First-principles data

SrDyIO₆ in P3̄1c, no. 163 by r²SCAN -> cell volume per atom 15.3 Å3/atom
Mo₅NiIr₄ in P4/mmm, no. 123 by r²SCAN -> density of states at the Fermi level with spin-orbit coupling 0.63 per eV per atom
V₂₅O₃₂ in P1, no. 1 by HSE -> calculated bandgap 1.19 eV
MgHf5Co6 in Immm by r²SCAN -> spontaneous magnetization 0.26 T, electron spin polarisation at εF 69 %
TiCrB₄ in Immm, no. 71 by r²SCAN -> per-atom electron population of the occupied Ti(3d) states 2.9, centre of gravity of the occupied Ti 3d states with respect to the Fermi energy -3.62 eV, per-atom electron population of the occupied Cr(3d) states 5.0, centre of gravity of the occupied Cr 3d states with respect to the Fermi energy -2.85 eV, per-atom electron population of the occupied B(2p) states 2.6, centre of gravity of the occupied B 2p states with respect to the Fermi energy -5.71 eV
Zr₃IrZn₂ in P3̄m1, no. 164 by r²SCAN -> Re(ε) at 633 nm -2.3, absorptive part ε2 of the complex permittivity for 633 nm light 22
SrLa₄Se₅ in I4/mmm, no. 139 by r2SCAN+rVV10 -> imaginary part of the interband dielectric function at 3 eV 1.2, imaginary part of the interband dielectric function at 5 eV 7.4
K₆EuBr₈ in Fm3̄m, no. 225 by r2SCAN+rVV10 shifted to the HSE06 gap -> refractive index extrapolated to infinite wavelength 1.57, clamped-ion dielectric permittivity ε(∞) 2.47, index of refraction n for 589 nm light 1.59, Abbe value 40, photon energy at which the direct absorption coefficient reaches 1 μm⁻¹ 3.94 eV, calculated absorption onset relative to the band gap 0.75 eV
FeCoGaAl in I-4m2 by r²SCAN -> per-atom electron population of the occupied Ga(4p) states 2.5, centre of gravity of the occupied Ga 4p states with respect to the Fermi energy -4.49 eV, per-atom electron population of the occupied Al(3p) states 2.3, centre of gravity of the occupied Al 3p states with respect to the Fermi energy -4.59 eV
NaNbO₂ in P6₃/mmc, no. 194 by r²SCAN -> electron band mass 1.60 m_0
Cu₂P₃O₁₀ in P2₁/m, no. 11 by r²SCAN -> Cu 3d contribution to N(EF) in states per eV per Cu atom 0.55, P 3p contribution to N(EF) in states per eV per P atom 0.010, O 2p contribution to N(EF) in states per eV per O atom 0.086
Rh₂AgZn₃ in Cmmm, no. 65 by r²SCAN -> average Bader charge of Rh -0.55 e, average Bader charge of Ag -0.16 e, average Bader charge of Zn 0.42 e
Na4IrO4 in I4/m by r²SCAN -> hydrostatic pressure coefficient of the energy gap -17.7 meV/GPa, calculated hydrostatic deformation potential of the gap (dE_g/dlnV) 0.92 eV, calculated direct band gap deformation potential ∂Eg,dir/∂ln V 0.97 eV, d ln μ/d ln V of the magnetic moment μ 0.08, modulus of hydrostatic compression 52.2 GPa
Sm₃WO₆(BO₃) in P6₃, no. 173 by r²SCAN -> valence-band separation Ev1 − Ev2 0.00 eV
PbS₂ (lead(IV) sulfide) in Pnnm, no. 58 by r2SCAN+rVV10 -> effective electron mass in the c direction 0.49 m_0, b-axis electron effective mass 0.68 m_0, electron effective mass along the a axis 0.69 m_0
Zr₂GaP in Cmcm, no. 63 by r²SCAN -> cell volume per atom 19.0 Å3/atom
KHg(CN)₂Cl·H₂O in Pnma, no. 62 by r2SCAN+rVV10 -> hull distance 298 meV/atom, energy of cohesion 4.06 eV per atom, crystal density 3.37 g cm⁻³, heat of formation with spin-orbit effects included -0.511 eV per atom; vs measured: density = 3.15 g/cm³
EuMnRhGe2 in I-4m2 by r²SCAN -> net magnetic moment μ 0.00 μB per atom
MnGeBr₄ in C2/m, no. 12 by r2SCAN+U+rVV10 -> dNN(Mn–Br) 2.70 Å, dNN(Ge–Br) 2.80 Å
LaYZn₂Ga₂ in P3m1, no. 156 by r²SCAN -> worst-axis resistivity scaling figure of merit ρ0 × λ 158 ×10⁻¹⁶ Ω m²
monoclinic Cu2GeS3 in Cc by r²SCAN -> bulk modulus K 82 GPa
TaMoIrPt in Pmmm by r²SCAN -> ħω_p (intraband, unscreened) 6.23 eV, lowest unscreened intraband plasma energy over electric-field directions 6.04 eV, lowest plasmon energy ħω_pl 14.04 eV, αs (opaque sample) 39 %, daylight transmission at 10 nm thickness 13 %, energy width ΔE of the hyperbolic window 0.00 eV
TaVMo2B4 in Amm2 by r²SCAN -> elastic modulus c11 590 GPa, elastic modulus c12 182 GPa, elastic modulus c13 167 GPa, elastic modulus c22 531 GPa, elastic modulus c23 188 GPa, elastic modulus c33 578 GPa
AgTe₃ in Im3̄m, no. 229 by r2SCAN+rVV10 -> modulus of rigidity (G) 23.5 GPa, modulus of elasticity 62.4 GPa, Poisson's ratio 0.33, crystal density 7.27 g cm⁻³, modulus of hydrostatic compression 59.8 GPa, universal anisotropy index A^U 2.2
Ba₃Sr₂In₂ in R3̄m, no. 166 by r²SCAN -> average Bader charge of Ba 0.88 e, average Bader charge of Sr 1.18 e, average Bader charge of In -2.51 e
SrAu₂Al₂ in I4/mmm, no. 139 by r²SCAN -> mean Bader atomic volume of strontium 19.1 Å³, mean Bader atomic volume of gold 31.0 Å³, mean Bader atomic volume of aluminum 13.9 Å³
C₁₀H₁₅N₅O₂ in P1̄, no. 2 by r2SCAN+rVV10 -> elastic modulus c24 -2.2 GPa, elastic modulus c25 1.7 GPa, elastic modulus c26 2.9 GPa, elastic modulus c34 -2.2 GPa, elastic modulus c35 4.8 GPa, elastic modulus c36 -0.3 GPa
V2WRu in P4/mmm by r²SCAN -> Re(ε) at 633 nm -1.7, absorptive part ε2 of the complex permittivity for 633 nm light 39
KCu₂VCl₈ in P1̄, no. 2 by r2SCAN+rVV10 -> hull distance 59 meV/atom, energy of cohesion 3.35 eV per atom, crystal density 2.89 g cm⁻³
ZrSnSe₄ in Cmc2₁, no. 36 by r2SCAN+rVV10 -> Se–Se nearest-neighbor distance 2.36 Å, dNN(Sn–Se) 2.62 Å, dNN(Zr–Se) 2.76 Å
Mg₂Pt₉Au in P4/mmm, no. 123 by r²SCAN -> Re(ε) at 633 nm -15, absorptive part ε2 of the complex permittivity for 633 nm light 20
Ca₂IrPd₃Sn₄ in P4̄m2, no. 115 by r²SCAN -> density of states at the Fermi level with spin-orbit coupling 0.42 per eV per atom